Simulation summary

- amorphous SiO2 surface with F at an areal density of 4.1 atoms/nm², O atom (in C4H8O; bonded to C, and to Si of the surface) of reacted butanal (inserted into a surface Si-O bond), adsorbate coverage of 0.69 per nm²: HSE06 ΔSCF on r2SCAN+rVV10 geometries (remark: not checked against measurements; one small patch, and a learned potential made the glass; the surface is metastable, as it has a lower form; other products may be lower) core-level O 1s binding-energy shift (relative to O bonded to C in gaseous butanal) 0.23 eV
- bare a-InGaZnO4 surface, O atom (bonded to H and O; donating an H bond to O) of intact adsorbed H2O2, adsorbate coverage of 0.86 per nm²: PBEsol ΔSCF on r2SCAN+rVV10 geometries (remark: not checked against measurements; one small patch, and a learned potential made the glass; at best metastable, as a reacted form is lower; less sure, as electrons probably drifted into a level that the hole pulls down) O 1s binding energy shift relative to the O atom bonded to H and O in gas-phase H2O2 -2.40 eV
- SiO2/strained-Si0.75Ge0.25(110) (in-plane lattice constant of Si), O atom (bonded to 2 Si at 1.62 to 1.69 Å with an angle of 126°; 3.2 Å from the defect's centre; 0.9 Å into the amorphous SiO2 from the interface) at a Si dangling bond (backed by two Si and one Ge) (charge -1; 0.6 Å into the Si0.75Ge0.25 from the interface) in a stack: HSE06 ΔSCF (remark: atoms' shifts narrowly missed their lab check; one small model of the interface) oxygen 1s binding energy minus its average over the interior of the amorphous SiO2 lacking the defect -1.63 eV
- o-phase Hf0.5Zr0.5O2(100) on an amorphous SiO2 layer, O atom (bonded to 1 Si at 1.67 Å, 1 Zr at 2.03 Å and 1 Hf at 2.32 Å; 2.0 Å from the defect's centre; 0.1 Å into the amorphous SiO2 from the interface) at an O vacancy (charge 0; 0.3 Å into the orthorhombic Hf0.5Zr0.5O2 from the interface) in a stack: HSE06 ΔSCF (remark: atoms' shifts narrowly missed their lab check; one small model of the interface; the alloy is an ordered stand-in; includes this model's interface dipole) core-level O 1s binding-energy shift (relative to the mean line inside the orthorhombic Hf0.5Zr0.5O2 without the defect) 0.40 eV
- crystalline Si(001) with a nitrided SiO2 overlayer, O atom (bonded to 2 Si at 1.62 to 1.66 Å with an angle of 144°; 3.2 Å from the defect's centre; 1.7 Å into the amorphous SiO2 from the interface) at a Si dangling bond (backed by three Si, a model of the Pb1 centre) (charge -1; 0.3 Å into the Si from the interface) in a stack: r2SCAN ΔSCF on HSE06 geometries (remark: atoms' shifts narrowly missed their lab check; one small model of the interface) O 1s binding energy shift with respect to the same atom without the defect -0.81 eV
- amorphous HfO2 surface with F at an areal density of 6.7 atoms/nm², O atom (in ClMoO2; bonded to Mo, and to Hf of the surface; one of 2 alike) of reacted MoO2Cl2 (split into ClMoO2 (on Hf and O) and Cl (on Hf)), adsorbate coverage of 0.84 per nm²: HSE06 ΔSCF on r2SCAN+rVV10 geometries (remark: not checked against measurements; one small patch, and a learned potential made the glass; the surface is metastable, as it has a lower form; other products may be lower) O 1s BE shift (reference: O attached to Mo in MoO2Cl2 vapor) -1.27 eV
- m-HfO2(001) on a-SiO2, O atom (bonded to 1 Si at 1.65 Å and 2 Hf at 2.11 to 2.37 Å; 1.6 Å from the defect's centre; 0.1 Å into the amorphous SiO2 from the interface) at an O vacancy with added 2 H (charge +2; 0.1 Å into the monoclinic HfO2 from the interface) in a stack: HSE06 ΔSCF (remark: atoms' shifts narrowly missed their lab check; one small model of the interface) O 1s binding energy shift with respect to the same atom without the defect 0.99 eV
- α-Al2O3 [R-3c], interstitial O, charge -2, atom: O with 4 Al at 1.86 to 1.94 Å and 3 O at 2.15 to 2.28 Å, part of the defect: HSE06 ΔSCF on r2SCAN geometries (remark: such values missed their lab check) O 1s XPS chemical shift relative to the defect-free host -2.01 eV
- In-Ga-Zn oxide (amorphous, 1:1:4 metal atomic ratio), O atom (neighbours Ga at 1.85 Å (which has 4 O), Ga at 1.88 Å (3 O), Zn at 2.01 Å (5 O); 2.78 Å from the defect) at an O vacancy (charge 0; the missing O was bonded to 1 In, 1 Ga and 1 Zn; nearest metals Ga at 1.4 Å, In at 1.8 Å, Zn at 2.5 Å, In at 3.5 Å and In at 3.5 Å): HSE06 ΔSCF on r2SCAN geometries (remark: not checked against measurements; a learned potential made the glass) O 1s BE shift vs. mean O BE of the defect-free film -0.28 eV
- SiO2/4H-SiC(11-20), O atom (bonded to 2 Si at 1.63 to 1.64 Å with an angle of 125°; 2.8 Å from the defect's centre; 0.6 Å into the amorphous SiO2 from the interface) at a C dangling bond (backed by three Si) with added F (charge 0; 0.2 Å into the 4H-SiC from the interface) in a stack: HSE06 ΔSCF (remark: atoms' shifts narrowly missed their lab check; one small model of the interface) oxygen 1s binding energy minus its average over the interior of the amorphous SiO2 lacking the defect -0.98 eV
- In-Ga-O in the amorphous phase (In:Ga at. ratio 1:1), O atom (neighbours Ga at 1.81 Å (which has 4 O), Ga at 1.86 Å (4 O), In at 2.15 Å (6 O); 3.2 Å from the defect) at an O vacancy holding one H (charge +1; as H on metal; the missing O was bonded to 1 In and 2 Ga; nearest metals Ga at 1.7 Å, In at 2.2 Å, Ga at 2.8 Å, In at 3.4 Å and Ga at 3.6 Å): LAK ΔSCF on r2SCAN geometries (remark: not checked against measurements; a learned potential made the glass; includes a lasting rearrangement of the glass; without the cell's charged background, about 0.2 eV higher per unit of positive charge) O 1s BE shift vs. mean O BE of the defect-free film 0.59 eV